low-density amorphous InGaZnO4 (4.75 g/cm³), O atom (neighbours Ga at 1.85 Å (which has 4 O), Zn at 1.94 Å (4 O), Zn at 2.00 Å (4 O)), quench 5, defect-free, rearranged to lower energy, 1 eV broadening, energies calibrated to expt. ZnO peak by r2SCAN with half a core hole (remark: such values missed their lab check; a learned potential made the glass) -> E_onset (O K-edge, σ = 0.25 Mb) 531.73 eV, O K-edge XAS centroid (528–548 eV) 538.82 eV, photon energy of the 1st of 5 absorption maxima at the oxygen K edge 533.5 eV, O K-edge photoabsorption peak location (no. 2 of 5) 535.8 eV, O K-edge XAS peak energy E_peak (3rd of 5) 538.4 eV, photon energy of the 4th of 5 absorption maxima at the oxygen K edge 541.5 eV
amorphous In-Ga-Zn oxide (In:Ga:Zn = 1:3:6), O atom (neighbours Zn at 2.03 Å (which has 4 O), In at 2.08 Å (5 O), Zn at 2.09 Å (5 O), In at 2.20 Å (6 O)), defect-free, quenched sample 5, 1 eV broadening, energy scale calibrated to ZnO's measured peak by r2SCAN with half a core hole (remark: such values missed their lab check; a learned potential made the glass) -> E_onset (O K-edge, σ = 0.25 Mb) 531.38 eV, O K-edge XAS centroid (528–548 eV) 538.50 eV, photon energy of the 1st of 2 absorption maxima at the oxygen K edge 534.2 eV, O K-edge photoabsorption peak location (no. 2 of 2) 538.5 eV